Calculated properties

Crystal & Space group & System & Method & Near-Fermi-level density of states (DOS, window half-width ≈ 0.2 eV) [states/eV per atom] \\
\hline
SrPt3P & I4mm & on the lattice of CaPt3P & BEEF-vdW & 0.671 \\
orthorhombic MoWTa2C4 & Pmm2 & - & WC & 0.540 \\